First-principles data

| formula | symmetry | theory | mean atoms-in-molecules (AIM) basin volume for Sc [Å^3] | mean atoms-in-molecules (AIM) basin volume for Ni [Å^3] | mean atoms-in-molecules (AIM) basin volume for P [Å^3] |
|---|---|---|---|---|---|
| Ni6 P4 Sc1 | P-6m2, #187 | DFT-r2SCAN | 10.1 | 10.3 | 14.5 |